Simulation summary

compound; case; functional; remark; energy relative to the AbBcA BcAaB stacking [meV per unit cell]
bilayer of α-In2Se3-type Al2Se3 (fourfold side up) on α-In2Se3-type Al2Se3 (fourfold side down) midway between AbBcA BcAaB and AbBcA CaBbC stacking; stacking sequence read from the bottom up, capital letters denote anions; HSE06-D3(BJ) on r²SCAN+rVV10 geometries; "not checked against measurements; sensitive to the layer spacing, which this method didn't relax"; 28.83